Calculated properties

* WOSe (space group P-6m2, #187), -4.5% strain along [0001], no Poisson relaxation: rev-vdW-DF2 average nearest-neighbor distance ⟨dNN⟩ 2.309 Å, shortest bond length from W to its first coordination sphere 2.116 Å, longest center-to-vertex distance in the W coordination polyhedron 2.503 Å
* Nb2Mo2SSe7 (space group P3m1, #156), +1.6% strain along [1-100], no Poisson relaxation: PBE+D3(BJ) average nearest-neighbor distance ⟨dNN⟩ 2.540 Å, shortest bond length from Se to its first coordination sphere 2.538 Å, longest center-to-vertex distance in the Se coordination polyhedron 2.604 Å
* GeSiCSn (space group P3m1, #156), -3% biaxial strain in (0001), no Poisson relaxation: PBEsol average nearest-neighbor distance ⟨dNN⟩ 2.066 Å, shortest bond length from Sn to its first coordination sphere 2.199 Å, longest center-to-vertex distance in the Sn coordination polyhedron 2.199 Å
* rutile germania: PBEsol (remark: doubtful) average nearest-neighbor distance ⟨dNN⟩ 1.890 Å, mean bond length between the Ge site and its 6 nearest neighbours 1.900 Å
* CsKGe2Br6 (space group Pm), -3% uniaxial strain along [100], other dimensions held: r²SCAN average nearest-neighbor distance ⟨dNN⟩ 2.689 Å, shortest bond length from Ge to its first coordination sphere 2.475 Å, longest center-to-vertex distance in the Ge coordination polyhedron 2.500 Å
* Fe5Co3Ni2 (space group Cmmm), +2% biaxial strain in the (001) plane, other dimensions held: PBEsol average nearest-neighbor distance ⟨dNN⟩ 2.480 Å, shortest bond length from Co to its first coordination sphere 2.474 Å, longest center-to-vertex distance in the Co coordination polyhedron 2.612 Å
* HfTi3N4 (space group C2/m), +4.5% biaxial strain in the (001) plane, other dimensions held: r²SCAN average nearest-neighbor distance ⟨dNN⟩ 2.151 Å, shortest bond length from N to its first coordination sphere 2.111 Å, longest center-to-vertex distance in the N coordination polyhedron 2.255 Å
* Ba2Pt5Pd5 (space group Cmmm, #65), -2.25% biaxial strain in (001), no Poisson relaxation: PBEsol average nearest-neighbor distance ⟨dNN⟩ 2.728 Å, shortest bond length from Pd to its first coordination sphere 2.664 Å, longest center-to-vertex distance in the Pd coordination polyhedron 2.681 Å
* Ga4Se3S (space group P3m1): PBE+D3(BJ) average nearest-neighbor distance ⟨dNN⟩ 2.436 Å, a 3.725 Å, lattice constant c 15.81 Å, mean bond length between the Ga site and its 4 nearest neighbours 2.443 Å
* In4Al2N5P (space group P3m1, #156), with the lattice vectors of Ga4Al2N5P: r²SCAN average nearest-neighbor distance ⟨dNN⟩ 1.930 Å, In-site bond distance averaged over the first neighbor shell 2.016 Å
* MgCdSc4O8 (space group F-43m, #216), with the lattice vectors of MgCdIn4O8: PBEsol average nearest-neighbor distance ⟨dNN⟩ 2.144 Å, mean bond length between the Sc site and its 6 nearest neighbours 2.155 Å
* Nb5Cu4Si4 (space group I4/m, #87), +1% biaxial strain in (001), no Poisson relaxation: PBE average nearest-neighbor distance ⟨dNN⟩ 2.462 Å, shortest bond length from Si to its first coordination sphere 2.356 Å, longest center-to-vertex distance in the Si coordination polyhedron 2.821 Å